Simulation summary

the gas-phase ion-pair dissociation e⁻ + WF(NH2) → W(NH2)⁺ + F⁻ + e⁻ was studied in B2GP-PLYP-D3(BJ)//ωB97X-D3(BJ) (remark: not checked against measurements; a ground state's spin is unsure), where its thermochemical threshold Eth(0 K) equals 9.60 eV. the gas-phase oxidative addition Rh(EtCp) + SiH4 → RhH(EtCp)(SiH3) was studied in ωB97M-V//ωB97X-D3(BJ) (remark: this method missed its lab check on activation energies), where its H(TS) − H(separated reactants) at 298 K for triplet step 2 of 2 equals -60.7 kJ/mol. a free-standing wurtzite (P6_3mc) GaN(0001) slab with 3 cation layers (2×2 cell, with 3 × (F⁻ added on the positive face and H⁺ added on the negative face) per 35 Å² cell) was studied in one-shot HSE06 on r2SCAN+rVV10 orbitals and geometries (remark: not checked against measurements), where its γ_surf (mean of both faces, relative to the crystal and free HF at 0 K) equals 0.2 J/m² and its formation energy from bulk wurtzite (P63mc) and free HF molecules at 0 K equals 59.8 meV per cation. Within rev-vdW-DF2, the reaction CHCNH2* → CCNH2* + H* on Ni/Si-terminated NiSi(111) is found to have a C–H distance in the transition state, breaking bond of 1.54 Å, a ν_imag of the transition state (magnitude, slab frozen) of 1383 cm-1, a q_Bader(ads) at the TS of -1.65 e and a change in forward activation energy on including zero-point energy of -0.18 eV. Within DD-PBE0, an O vacancy in amorphous In-Ga-Zn oxide (In:Ga:Zn = 1:2:1) (171-atom sample no. 3, Fermi level at the conduction band minimum, against ½O2) (remark: a learned potential made the glass; not checked against measurements; the highest saddle's energy is only estimated; corrected for the glass's own relaxation) is found to have a formation energy of the most stable site plus percolation barrier for migration, charge +2 of 5.07 eV. Within r2SCAN+rVV10, polar Pca2₁ Hf0.5Zr0.5O2 containing Sr on 6.25% of cation sites together with compensating O-site vacancies on 3.12% of O sites ((111) film at -2% biaxial strain, one quasi-random Hf15Zr15Sr2O62 cell, single domain, axis 1 the long one and 3 along the polarization as counted from fluorite) is found to have an e33 (clamped-ion) of 0.54 C m⁻², an e33, ionic part of -2.25 C m⁻² and an unrelaxed-ion elastic constant C33 of 443 GPa. Within r2SCAN+rVV10, the reaction Mo(CO)6 → Mo(CO)5* + CO at a full inhibitor layer of acetylacetone (enol) (bound by Hacac + NH2* → C5H7O2* + NH3; 3.4 per nm²), less one molecule per cell, on a-Si3N4 surface bearing 4.3 NH2 groups and 4.3 NH groups per nm² (1.16 nm² cell) (remark: not checked against measurements; from a constrained structure, not a true saddle; its edge-sharing tetrahedra may be unusually reactive; one patch of a glass that a learned potential made; the slab has a lower form) is found to have a ΔETS (vs. separated reactants) of 1.32 eV, an energy barrier with respect to the adsorbed state of 1.97 eV and a transition-state energy difference between the inhibited and uninhibited surfaces (inhibited − uninhibited, each at its best site) of 0.78 eV. Within LAK on r2SCAN geometries, a Ga atom (bonded to 4 O; 2.87 Å from the defect) at interstitial H (charge +1; as a hydroxyl; nearest metals Zn at 2.2 Å, Zn at 2.5 Å, In at 2.6 Å, In at 2.7 Å and Ga at 2.9 Å) in amorphous phase of In-Ga-Zn-O with 5:1:6 cation stoichiometry (remark: such values missed their lab check; a learned potential made the glass) is found to have a ⁷¹Ga quadrupolar coupling constant C_Q of 9.0 MHz. Within PBEsol, wurtzite GaN with 50% Sc on the cation sublattice ((0001) film at +1% biaxial strain, one quasi-random Ga24Sc24N48 cell) (remark: not checked against measurements) is found to have a cell length a of 3.414 Å and a c of 4.994 Å. the NbBr5 + HI → NbBr4I + HBr TS (protolysis, gas phase) (singlet path) was studied in ωB97X-D3(BJ), where its incipient H–Br bond distance equals 1.74 Å and its Mayer bond order of the developing hydrogen–bromine bond equals 0.38. An O atom (bonded to 1 In, 1 Ga and 2 Zn; 2.54 Å from the defect) at interstitial H (charge -1; as H on metal; nearest metals Ga at 1.8 Å, In at 1.9 Å, Ga at 2.7 Å, Zn at 3.0 Å and In at 3.1 Å) in amorphous InGaZnO4 was studied in r2SCAN (remark: not checked against measurements; a learned potential made the glass; usually not the lowest form at this charge; without the cell's charged background, about 0.2 eV higher per unit of positive charge; with the core hole its sign may differ), where its initial-state O 1s core-level binding energy shift relative to the O average in the defect-free film equals 0.12 eV and its defect-induced initial-state shift in the O 1s binding energy of the same atom equals -0.38 eV. V_N-H_i in h-BN (P63/mmc) (at the measured lattice, charge +1, spin 1/2, about Cs symmetry, nucleus: B with 1 H at 1.22 Å and 2 N at 1.42 Å, 2.77 Å from the atom with the most spin) was studied in HSE06 (remark: this charge is never the stable one; in a test radical the isotropic part was over 25% off the all-electron value), where its boron-11 hyperfine tensor eigenvalue closest to zero equals 74.8 MHz, its intermediate-magnitude principal value of A(¹¹B) equals 75.2 MHz, its ¹¹B hyperfine tensor eigenvalue of largest magnitude equals 103 MHz and its core contribution to A_iso(¹¹B) equals -6.79 MHz.